HSE06 gives the (V$_\text{N}$–Ge$_\text{Si}$) defect complex in beta-Si$_3$N$_4$ (charge 0, spin 1/2, on the N site with 3 Si at a mean 1.73 Å, about Cs symmetry, nucleus: N with 3 Si at 1.71 to 1.72 Å, 4.69 Å from the atom with the most spin) an isotropic ¹⁴N hfcc of 23.7 MHz, a nitrogen-14 anisotropic hyperfine parameter (A∥ − a)/2 of 4.24 MHz, an e²Qq/h (¹⁴N) of -2.07 MHz, a η of 0.21, a Voronoi spin population of the atom of 0.082 electrons and a spin-up minus spin-down s occupation in the atom's PAW sphere of 0.008 electrons.